Simulation summary

At the GLLB-SC level, BeTe (beryllium telluride) in F4̄3m, no. 216 (ε_[110] = -1.2%, uniaxial) shows a computed smallest valence-to-conduction band gap at the same k-point of 4.692 eV. Measurements on unstrained BeTe (zinc blende, F-43m) find a smallest direct gap of 4.1 eV (300 K, optical reflection).
At the DD-RSH-CAM level, BaTiO₃ (barium titanium oxide) in Amm2, no. 38 (shear strain of +4.5% between the [010] and [100] directions) shows a computed smallest valence-to-conduction band gap at the same k-point of 5.403 eV. Measurements on unstrained BaTiO3 (tetragonal, P4mm) find a smallest direct gap of 3.13 eV (single crystal, 298 K, from k^2 extrapolation, optical absorption edge).